According to DFT-r2SCAN, the La-Rh-Sn compound La₂Rh₂Sn in #127 has a states at Fermi level with spin-orbit coupling of 0.57 per eV per atom. According to r²SCAN+rVV10, Th₄GeSe₂S in #10 has a states at Fermi level with spin-orbit coupling of 0.62 per eV per atom. According to DFT-r2SCAN, the La-Pt-Cu compound LaPt₂Cu in #166 has a states at Fermi level with spin-orbit coupling of 0.44 per eV per atom and a cohesive energy with spin-orbit coupling of 5.27 eV/atom. At the DFT-r2SCAN level, the La-Pt compound La₃Pt₂ in #148 shows a states at Fermi level with spin-orbit coupling of 0.94 per eV per atom and a cohesive energy with spin-orbit coupling of 5.40 eV/atom. At the DFT-r2SCAN level, the Ag-Au-Sn compound Ag₅AuSn in #15 shows a states at Fermi level with spin-orbit coupling of 0.29 per eV per atom. At the DFT-r2SCAN level, the Ni-Ir-Pt compound NiIrPt₂ in #65 shows a states at Fermi level with spin-orbit coupling of 0.78 per eV per atom and a cohesive energy with spin-orbit coupling of 5.36 eV/atom. According to DFT-r2SCAN, the Pr-Fe-Hg compound Pr₆Fe₁₃Hg in #140 (remark: 4f levels left out) has a states at Fermi level with spin-orbit coupling of 0.78 per eV per atom. According to DFT-r2SCAN, the lanthanum iridium germanide LaIrGe in #109 has a states at Fermi level with spin-orbit coupling of 0.40 per eV per atom. At the DFT-r2SCAN level, the yttrium tin germanide Y₈Sn₅Ge in #82 shows a states at Fermi level with spin-orbit coupling of 0.10 per eV per atom. At the DFT-r2SCAN level, Ti5SiSb3 in P63/mcm shows a states at Fermi level with spin-orbit coupling of 0.50 per eV per atom. According to DFT-r2SCAN, Y₃Mg₃PtCuAu in #174 has a states at Fermi level with spin-orbit coupling of 0.74 per eV per atom. According to r²SCAN+U, the calcium plutonium titanium oxide Ca₃PuTi₄O₁₂ in #6 has a states at Fermi level with spin-orbit coupling of 0.18 per eV per atom. At the DFT-r2SCAN level, the zirconium tin antimonide ZrSnSb in #129 shows a states at Fermi level with spin-orbit coupling of 0.40 per eV per atom. According to DFT-r2SCAN, the Mn-Pd-Sn compound Mn₃Pd₄Sn in #139 has a states at Fermi level with spin-orbit coupling of 0.32 per eV per atom. According to DFT-r2SCAN, Mg8Pt2In in C2/m has a states at Fermi level with spin-orbit coupling of 0.32 per eV per atom. At the DFT-r2SCAN level, the copper manganese protactinium sulfide CuMn₄PaS₈ in #160 shows a states at Fermi level with spin-orbit coupling of 0.36 per eV per atom.